DFT results

Q: What does DFT-HSE06 give for a complex of hafnium-site tantalum and hafnium-site strontium (TaHf–SrHf) in HfO2 in Pca21 (charge 0, spin 1/2, about C1 symmetry, nucleus: Hf with 7 O at 2.01 to 2.31 Å, 2.08 Å from the atom with the most spin) (remark: this charge is never the stable one; the electron may be partly the host's own; the isotropic part lacks core polarization)?
A: The principal ¹⁷⁷Hf hyperfine value (smallest in size) is -23.8 MHz, the principal ¹⁷⁷Hf hyperfine value (middle in size) is -24.6 MHz and the principal ¹⁷⁷Hf hyperfine value (largest in size) is -27.1 MHz.